## SiO2(101) surface (α-cristobalite) bearing 4.9 OH/nm² as single silanols, reaction O-Co(C5H5)* + H2O + H2O → O-Co(OH)* + CpH + H2O (co-reactant's ligand exchange; following O-H* + CoCp2 → O-Co(C5H5)* + CpH; the grafted Co is bonded to one O and one OH of the surface), cell cross-section 1.63 nm² parallel to the surface
r2SCAN+rVV10 results
remark: the reference surface isn't in its lowest form; the reference surface relaxed to a lower form
interatomic distance of the newly created Co-O bond in the reaction product: 1.84 Å

## Br* + SiH4* → HBr* + SiH3* on Si-terminated NbSi2(10-12)
optB88-vdW//rev-vdW-DF2 results
remark: the same calculation in rev-vdW-DF2 missed its lab check; the surface itself rearranges; a lower path, on which other bonds change too, may exist; only an estimate, as no saddle converged
ΔE‡ from the separately adsorbed reactants: 1.78 eV